DFT results

formula & symmetry & system & theory & remark & result \\
\hline
atomic B adsorbed on Ru/Si-terminated CsCl-type RuSi(110) & - & - & r2SCAN+rVV10//rev-vdW-DF2 & the same calculation in rev-vdW-DF2 missed its lab check & E_f (vs. BH3(g), H2(g)) -0.23 eV \\
aqueous [FeCl2(OH)(H2O)2] & - & trigonal bipyramidal, sextet & ωB97M-V/SMD//B3LYP-D4 with 12 explicit outer waters & - & combined IAO charge of all outer-sphere H2O molecules 0.23 e \\
Si(001)–Si4O5N2 interface & - & Si atom (bonded to 2 O at 1.59 to 1.63 Å and 2 N at 1.72 to 1.78 Å; 2.5 Å from the defect's centre; 1.5 Å into the amorphous Si4O5N2 from the interface) at a Si dangling bond (backed by two N and one O) (charge +1; 1.4 Å into the amorphous Si4O5N2 from the interface) in a stack & HSE06 ΔSCF & atoms' shifts narrowly missed their lab check; one small model of the interface; the frozen core made Si's shifts 12% too large in test molecules & Si 2p core-level shift relative to the same atom in the defect-free structure 1.18 eV \\
gas-phase ion-pair formation e⁻ + AcOnBu → CH3CH2CH2CH2OCO⁺ + CH3⁻ + e⁻ & - & parent molecule: butyl acetate & r2SCAN-D4//ωB97X-D3(BJ) & not checked against measurements & 0 K thermochemical limit for the reaction 10.72 eV \\
amorphous InZnO_x (In/Zn = 2/1) & - & O atom (bonded to 2 In and 2 Zn at 1.96 to 2.52 Å), quenched sample no. 2, free of defects & r2SCAN with semicore states & such values missed their lab check; a learned potential made the glass & ¹⁷O QCC (C_Q) 2.69 MHz \\
single F atom adsorbed on Si-terminated C54 TiSi2(111) at a precoverage of 17.6 Si nm⁻² & - & lateral cell area: 1.36 nm² & optB88-vdW//rev-vdW-DF2 & the same calculation in rev-vdW-DF2 missed its lab check on clean surfaces; the surface itself rearranges; the layer rearranges into a lower form than its reference; the layer has a lower arrangement that the search missed; the search may have missed a lower arrangement of the layer & E_ads (negative if bound) -5.76 eV; change in adsorption energy relative to the clean surface (positive = weaker binding) -0.75 eV \\
H_i defect in amorphous Ga-Zn oxide, cation ratio Ga:Zn = 1:1 & - & hydroxyl form, q = +1, O bound to Ga/Zn at 1.85/1.97 Å, next-closest O to H 1.83 Å away & r2SCAN & a learned potential made the glass; this method's wavenumbers just missed their lab check & O-H stretching vibration wavenumber without anharmonic correction 3331 cm-1; bond length d(O-H) 0.984 Å; Bader charge on H 0.63 e \\
Mo (molybdenum) & Im-3m & Ag_Mo at the 71° mixed 1/2⟨111⟩ dislocation, b = 1/2⟨111⟩, ξ ∥ ⟨111⟩, (110) glide plane, defect repeated periodically every 8.1 Å along the line & RPBE on PBEsol geometries & the same calculation in r2SCAN missed its lab check in other metals & Eb to the dislocation, positive if attractive 0.91 eV \\
trimethylsiloxy-functionalized α-cristobalite SiO2(101) (2.4 OSiMe3 and 2.4 OH per nm²) with adsorbed CF3 & - & molecularly adsorbed at 0.61 per nm² & rev-vdW-DF2//r2SCAN+rVV10 & not checked against measurements; one of several forms of this termination; at best metastable, as a reacted form is lower in r2SCAN+rVV10 & adsorption energy E_ads (negative = exothermic) -0.21 eV \\
RhAl (rhodium aluminide) & Pm-3m & free-standing [111] nanowire (d = 0.81 nm), Al10Rh10 per period, 20 atoms in total & RPBE on rescaled r2SCAN geometries & - & N(EF) 0.342 states/(eV atom) \\
beta-trisilicon tetranitride & - & P-on-Si substitution, 1E20 defects/cm3 of charge -1, P shifted off its lattice site (interstitial-like, adjacent vacancy), phonon scattering by carriers not included & HSE06 (partly with r2SCAN force constants) + T-matrix and Boltzmann transport & the same calculation in r2SCAN missed its lab check on dopants that give free carriers; the defect's scattering is probably a little low; this method makes the pure crystal's conductivity far too high & mean phonon scattering rate at 2 THz due solely to defect-induced IFC changes 0.56 ns⁻¹; mean phonon scattering rate at 3 THz due solely to defect-induced IFC changes 6.9 ns⁻¹; mean phonon scattering rate at 4 THz due solely to defect-induced IFC changes 9.6 ns⁻¹; mean phonon scattering rate at 6 THz due solely to defect-induced IFC changes 110 ns⁻¹; mean phonon scattering rate at 8 THz due solely to defect-induced IFC changes 140 ns⁻¹; mean phonon scattering rate at 12 THz due solely to defect-induced IFC changes 130 ns⁻¹ \\
D022-TiGa3 & I4/mmm & - & PBEsol & not checked against measurements & specific Sharvin conductance, (001) plane 0.494 ×10¹⁵ S/m²; specific Sharvin conductance, (100) plane 0.552 ×10¹⁵ S/m²; specific Sharvin conductance, (110) plane 0.501 ×10¹⁵ S/m²; specific Sharvin conductance, (101) plane 0.553 ×10¹⁵ S/m²; specific Sharvin conductance, (111) plane 0.506 ×10¹⁵ S/m²; ⟨G/A⟩ in the ballistic limit, averaged over all plane normals 0.526 ×10¹⁵ S/m² \\
Cl on an outer site of N in free-standing monolayer MoSi2N4 & - & - & HSE06 & such sites, shapes and spins missed their lab check & net magnetic moment from spin at q = -1 1 Bohr magnetons; dNN(Cl–Si), q = -1 2.27 Å; q_Bader(Cl), charge state -1 -0.77 e; net magnetic moment from spin at q = -2 0.0 Bohr magnetons; dNN(Cl–Si), q = -2 2.30 Å; q_Bader(Cl), charge state -2 -0.80 e \\
ZrSi2-type hafnium digermanide & - & r2SCAN cell and atomic positions, with b > a > c & PBEsol & - & vF (Fermi-surface average) 6.47 ×10⁵ m/s \\
a-InGaZnO4 cooled at a rate of 270 × 10¹² K/s & - & O atom (bonded to 1 In, 2 Ga and 1 Zn; 3.43 Å from the defect) at an O vacancy holding two H (charge 0; as two H on metals; the missing O was bonded to 3 Zn; nearest metals Zn at 1.6 Å, Zn at 2.1 Å, Zn at 2.3 Å, Zn at 3.1 Å and In at 3.7 Å) & LAK on r2SCAN geometries & such values missed their lab check; a learned potential made the glass & ¹⁷O QCC (C_Q) -4.06 MHz \\
anatase TiO2 with 1 W for Ti and 2 N for O in 8 formula units & - & lowest arrangement found, stress-free, space group Cm, the ideal anatase cell's axes a ≤ b & PBEsol & the same calculation in r2SCAN+rVV10 missed its lab check & frequency of the soft mode polarized along a 248 cm-1; frequency of the b-polarised soft phonon 154 cm-1; soft-mode frequency ωs in the c direction 295 cm-1; soft-mode fraction of the ionic dielectric constant along a 0.63; soft-mode fraction of the ionic dielectric tensor component ε_ion,bb 0.11; soft-mode fraction of the ionic dielectric constant along c 0.37 \\
CH3 adlayer on the Si-terminated HfSi(210) surface (b < c < a) & - & lateral cell area: 1.07 nm² & rev-vdW-DF2 & - & work function at a coverage of 5.6 per nm² 4.12 eV; q_Bader per adsorbate (average, 5.6 nm⁻²) -0.61 e; work function at a coverage of 7.5 per nm² 3.50 eV; q_Bader per adsorbate (average, 7.5 nm⁻²) -0.62 e; work function at a coverage of 9.4 per nm² 4.40 eV; q_Bader per adsorbate (average, 9.4 nm⁻²) -0.56 e \\
CaSi2 (calcium disilicide) & R-3m & silicon-on-calcium-site plus calcium monovacancy pair & PBEsol & the same calculation in r2SCAN missed its lab check on diffusion in compounds; a lower path may exist & migration barrier in the basal plane 0.84 eV; basal-plane diffusion activation energy Q, E_f + Em, stoichiometric composition at 300 °C 2.99 eV; activation energy for basal migration, measured from the lowest-lying metastable configuration on the path 0.82 eV \\
Si2N2O (amorphous) & - & one N2 molecule, in one cell's bottleneck window, ringed by 5 Si, 4 N and 1 O, centered 1.04 Å from the nearest glass atom before guest insertion, minimum guest–host separation 2.19 Å (N–O) & rev-vdW-DF2 on r2SCAN+rVV10 geometries & not checked against measurements; a learned potential made the glass; for the intact gas, which may also react with the glass & overall permeation barrier along the optimal minimum-energy path (MEP) through the glass, referenced to the isolated gas species 6.38 eV; percolation barrier for diffusion through the glass, measured from the deepest site 6.04 eV \\
α-phase Al2O3(0001) surface after hydroxylation, with an areal density of bridging OH of 15.3 nm⁻² & - & reaction O-H* + SiMe2(NMe2)2 → O-SiMe2(NMe2)* + HNMe2 (first ligand exchange), lateral cell area of 1.37 nm² & RPBE//r2SCAN+rVV10 & not checked against measurements & reactant adsorption energy (negative if bound) 0.59 eV; overall reaction energy, from separated reactants to separated products 0.14 eV; reaction energy ΔE, separated reactants → adsorbed products (before desorption) 0.31 eV; desorption energy of the gaseous product -0.17 eV \\
P at the (11-22)[1-100] symmetric tilt grain boundary in hcp Ru & - & sitting substitutionally on Ru positions, solute excess counted as 1.06 solute atoms per nm² & PBEsol + Landauer transport & the same calculation in r2SCAN missed its lab check on pure metals' clean boundaries; may not be converged & solute-induced increase in specific grain boundary resistance 0.087 fΩ m²; areal resistance 0.481 fΩ m²; electron reflection coefficient R (mean) 44.6 %; Landauer–Büttiker conductance per unit area 0.9272 ×10¹⁵ S/m² \\
B/P co-doped amorphous silica (3 B and 2 P per 14 Si, Si28B6P4O75 supercell) & - & reaction B-O + HCl → B-Cl + H-O of one molecule with one B-O bond, one scissile bond (1.37 Å, chosen for a low TS), attacked B center bound to 3 O, leaving-group O to 1 B and 1 Si at 118° to the scissile bond & r2SCAN on r2SCAN+rVV10 geometries & barely checked against measurements; the glass is a bond-switching model; probably about 0.2 eV too low, to judge by coupled cluster on molecules; the attacked bond doesn't fully break & transition-state energy relative to the gas-phase molecule and pristine glass 1.00 eV; ETS − E(lowest state of the molecule beside the bond) 1.33 eV \\
electron-impact dissociative attachment of AsH(CF3) gas forming As(CF3) and H⁻ & - & - & CCSD(T)//ωB97X-D3(BJ) & not checked against measurements & 0 K thermochemical limit for the reaction 2.19 eV \\
GaN (gallium mononitride) & - & Re-on-Ga substitution, total magnetic moment 1 μB for q = +3 and 2 μB for q = +2 & DD-r2SCAN & such values missed their lab check & reorganisation energy λ for q = +3, starting at the q = +2 equilibrium geometry 0.62 eV; S (q = +3, from the q = +2 geometry) 11; 1D effective phonon energy ħΩ, charge +3, +3/+2 CCD 50 meV; reorganisation energy λ for q = +2, starting at the q = +3 equilibrium geometry 0.64 eV; S (q = +2, from the q = +3 geometry) 11; 1D effective phonon energy ħΩ, charge +2, +3/+2 CCD 51 meV \\
Si (elemental silicon) & - & substitutional Mn atom & r2SCAN with HSE06 band edges & such peaks were too low in GaN; this method missed its lab check on levels & luminescence band maximum for radiative capture of a hole by the defect with charge -1 0.72 eV \\
clean m-HfO2(-111) & - & C atom (bonded to 3 H and N; one of 4 alike) of intact adsorbed Hf(NEtMe)4, surface coverage 0.76 nm⁻² & r2SCAN ΔSCF on r2SCAN+rVV10 geometries & not checked against measurements & change in C 1s binding energy from its value for C bonded to 3 H and one N in tetrakis(ethylmethylamido)hafnium(IV) vapour -0.67 eV; C 1s initial-state shift vs. C bonded to 3 H and N in TEMAHf vapor 0.48 eV; screening contribution to the C 1s binding energy shift with respect to C bound to 3 H and N in gaseous TEMAH -1.15 eV \\
product complex of the gas-phase reaction CH3CH2SH + Si(OH)3(Si(OH)3) → SiH(OH)3 + Si(OH)3(SCH2CH3) & - & singlet; second reactant: a molecular model of an oxygen vacancy, which is an Si-Si bond; surface modeled: silica & r2SCAN-D4//ωB97X-D3(BJ) & not checked against measurements & enthalpy at 298 K with respect to the infinitely separated reactants -127.5 kJ mol⁻¹ \\
Br-covered Ge(100) at 4.7 Br atoms/nm², starting from the clean p(2×2) buckled-dimer surface & - & removal of one surface atom as GeBr2(g), A = 1.28 nm² per surface cell & HSE06//r2SCAN+rVV10 & not checked against measurements; an upper bound & removal energy at the easiest site found, with any ligands taken from the surface 3.08 eV \\
HfN (hafnium(III) nitride) & Fm-3m & randomly distributed substitutional B on N sites, N-site fraction 6%, overall site fraction 2.9/100 & r2SCAN on PBEsol geometries & - & estimated relative weight of Hf states in the Fermi-level PDOS 83 %; estimated relative weight of N states in the Fermi-level PDOS 16 %; estimated relative weight of B states in the Fermi-level PDOS 1 % \\
gas-phase electron-impact dissociative ionization VCl3I + e⁻ → I⁺ + VCl3 + 2e⁻ & - & - & B2GP-PLYP-D3(BJ)//ωB97X-D3(BJ) & not checked against measurements; includes a large, rough spin-orbit shift & 0 K thermochemical limit for the reaction 12.44 eV \\
Co (cobalt metal) & P6_3/mmc & B hopping between interstitial positions, ferromagnetic state, along the fastest diffusion direction, which lies in the (001) plane, at 1 bar B2H6 and 1 bar H2, dilute-solution approximation, ignoring compound formation & RPBE + harmonic transition-state theory & this method missed its lab check on diffusivities & log₁₀ of the permeability Φ (atoms m⁻¹ s⁻¹) at 100 °C 8.9 \\
bare, unpassivated (110) NiAl & - & surface Al atom (bonded to 6 Ni and 2 Al, and to N of the adsorbate; 0.3 Å above the adsorbate-free surface's top heavy atom; one of 2 alike) beside intact adsorbed SiMe2(NMe2)2, surface coverage 1.08 nm⁻² & PBEsol ΔSCF on r2SCAN+rVV10 geometries & its lab check passed, but had no case like this; its calibration, in a metal, may not carry over & Al 2p3/2 core-level binding energy relative to EF (calibrated against one experimental peak) 72.73 eV \\